Computed values

We ran RPBE//rev-vdW-DF2 on the reaction cyclo[C(CH2CH3)(Si)CHCHCHCH]* → (EtCp)* + Si* on Si-terminated IrSi(011) (axes b < a < c) and found that its forward barrier E_a,fwd, referenced to the adsorbed reactant is 0.61 eV.
When the reaction SiBr2CH3* → SiBrCH3* + Br* on Si-terminated TiSi(210) (axes b < c < a) is calculated with rev-vdW-DF2 (remark: this method missed its lab check), the forward barrier E_a,fwd, referenced to the adsorbed reactant is 0.08 eV.
When the SiH3Cl* ⟶ SiH3* + Cl* dissociation on the mixed Ru/Si-terminated (110) facet of RuSi (CsCl type) is calculated with rev-vdW-DF2 (remark: this method missed its lab check; the saddle has no imaginary mode on a rigid slab; it probably has a faster way to split), the forward barrier E_a,fwd, referenced to the adsorbed reactant is 0.80 eV and the saddle-point energy with respect to the gaseous reactant is -0.89 eV.
We ran optB88-vdW//rev-vdW-DF2 on the bond scission of adsorbed SiH3SiH2SiH2 that gives SiH3SiH2* and SiH2* on the Si-terminated (10-12) surface of TaSi2 (remark: the same calculation in rev-vdW-DF2 missed its lab check) and found that its forward barrier E_a,fwd, referenced to the adsorbed reactant is 0.68 eV.
We ran optB88-vdW//rev-vdW-DF2 on Ru(CH2CHCHCH2)(CO)3(ads) → Ru(CH2CHCHCH2)(CO)2(ads) + CO(ads) on Ru(0001) (remark: the same calculation in rev-vdW-DF2 missed its lab check) and found that its forward barrier E_a,fwd, referenced to the adsorbed reactant is 0.70 eV and its saddle-point energy with respect to the gaseous reactant is -3.30 eV.
When the reaction CCN* → CN* + C* on Al/Rh-terminated RhAl(110) is calculated with r²SCAN+rVV10//rev-vdW-DF2 (remark: the same calculation in rev-vdW-DF2 missed its lab check; the surface itself rearranges; a lower path, on which other bonds change too, may exist), the forward barrier E_a,fwd, referenced to the adsorbed reactant is 1.88 eV.
We ran rev-vdW-DF2 on the reaction SiBr2I* → SiBrI* + Br* on Si-terminated NbSi2(10-12) (remark: this method missed its lab check) and found that its forward barrier E_a,fwd, referenced to the adsorbed reactant is 0.25 eV.
We ran rev-vdW-DF2 on the reaction Ti(N(CH3)2)2* → Ti(N(CH3)2)* + N(CH3)2* on Si-terminated C54-TiSi2(111) (remark: this method missed its lab check) and found that its forward barrier E_a,fwd, referenced to the adsorbed reactant is 0.23 eV.
We ran optB88-vdW//rev-vdW-DF2 on the transfer of SiI from adsorbed cyclo[C(CH2CH3)(SiI)CHCHCHCH] to the Ni-terminated δ-Ni2Si(100) surface (axes b < a < c) to leave adsorbed ethylcyclopentadienyl (remark: the same calculation in rev-vdW-DF2 missed its lab check; only an estimate, as no saddle converged) and found that its forward barrier E_a,fwd, referenced to the adsorbed reactant is 0.66 eV.
We ran rev-vdW-DF2 on the AlF(a) → Al(a) + F(a) dissociation step on the Mo(111) facet (remark: this method missed its lab check) and found that its forward barrier E_a,fwd, referenced to the adsorbed reactant is 0.38 eV and its saddle-point energy with respect to the gaseous reactant is -2.70 eV.
We ran rev-vdW-DF2 on the reaction CH2CO* → CH2C* + O* on Cu(111) (remark: this method missed its lab check) and found that its forward barrier E_a,fwd, referenced to the adsorbed reactant is 1.32 eV and its saddle-point energy with respect to the gaseous reactant is 0.93 eV.
We ran rev-vdW-DF2 on SiHF2(a) → SiHF(a) + F(a) on the W(110) facet (remark: this method missed its lab check) and found that its forward barrier E_a,fwd, referenced to the adsorbed reactant is 0.29 eV.
When the reaction SiClI2* → SiClI* + I* on Si-terminated ZrSi2(021) (axes c < a < b) is calculated with rev-vdW-DF2 (remark: this method missed its lab check), the forward barrier E_a,fwd, referenced to the adsorbed reactant is 0.26 eV.
When the SiH(a) → H(a) + Si(a) dissociation step on the Rh(211) facet is calculated with rev-vdW-DF2 (remark: this method missed its lab check), the forward barrier E_a,fwd, referenced to the adsorbed reactant is 0.01 eV.
When Cp(ads) → cyclo[CCHCHCHCH](ads) + H(ads) on NiAl(110) (Al/Ni termination) is calculated with r²SCAN+rVV10//rev-vdW-DF2 (remark: the same calculation in rev-vdW-DF2 missed its lab check; the barrier may be too low, as DFT didn't follow the whole path), the forward barrier E_a,fwd, referenced to the adsorbed reactant is 1.13 eV.
We ran r²SCAN+rVV10//rev-vdW-DF2 on the dissociation of adsorbed HI into adsorbed H and I on Co/Si-terminated CoSi(100) (remark: the same calculation in rev-vdW-DF2 missed its lab check; the saddle is mainly another motion than the bond's breaking; the slab's lower magnetic state isn't used) and found that its forward barrier E_a,fwd, referenced to the adsorbed reactant is 0.09 eV and its saddle-point energy with respect to the gaseous reactant is -0.77 eV.